DFT results

* a single N adatom on bare NiAl(110): r²SCAN+rVV10 minimum adatom–Ni distance at the TS of the lowest-barrier hop 1.76 Å, adatom height at the transition state of the easiest hop, relative to the clean surface's outermost atom 0.93 Å, Bader charge at the transition state of the lowest-barrier hop -1.58 e, absolute Hirshfeld spin moment of the adatom at the saddle point of the easiest hop 0.00 μB
* single Ta adatom on 1.5% biaxially tensile-strained Ni(111): RPBE minimum adatom–Ni distance at the TS of the lowest-barrier hop 2.24 Å, adatom height at the transition state of the easiest hop, relative to the clean surface's outermost atom 1.65 Å, Bader charge at the transition state of the lowest-barrier hop 0.81 e, absolute Hirshfeld spin moment of the adatom at the saddle point of the easiest hop 0.28 μB